r2SCAN on r2SCAN+rVV10 geometries gives an O atom (in a molecule with no bond to the surface; bonded to H and C; accepting an H bond from O, donating an H bond to O) of intact adsorbed hexafluoroacetylacetone (enol) on hydroxyl-covered (0001) face of alpha-Al2O3 bearing 15.3 bridged OH groups per square nanometre (adsorbate coverage of 0.73 per nm²) (remark: at best metastable, as a reacted form is lower; less sure, as electrons probably drifted into a level that the hole pulls down) an O Bader charge (core-hole state, incl. hole charge) of -0.75 e and a number of electrons gained by the adsorbate on core-hole formation from Bader analysis, which overestimates the charge transfer of 0.35.